compound  symmetry  case  functional  remark  result
CeRu2B  Pnma  (001) surface  RPBE  on (001), next to B, Ce and Ru  E_a(N₂(g) dissociative adsorption, RPBE) 1.38 eV; DFT-RPBE energy of side-by-side N₂ dissociation products -1.43 eV
Zr3InN  Cmcm  (130) surface  RPBE  on (130), with the saddle 0.48 eV below the gas  E_a(N₂(g) dissociative adsorption, RPBE) 0.00 eV
intermetallic Pt₄Cd₃In (114)  I4/mmm, no. 139  -  RPBE  on (114), next to In and Pt  E_a(N₂(g) dissociative adsorption, RPBE) 4.61 eV; E_TS for N₂ dissociation in RPBE 4.61 eV
GaHf₃N₂ (gallium hafnium nitride)  P6₃/mmc, no. 194  (0001) slab  RPBE  on the Hf side of (0001), nearest to Hf  E_a(N₂(g) dissociative adsorption, RPBE) 0.02 eV
La6Fe9Al5  I4/mcm  (001) surface  RPBE  on (001)  E_a(N₂(g) dissociative adsorption, RPBE) 0.00 eV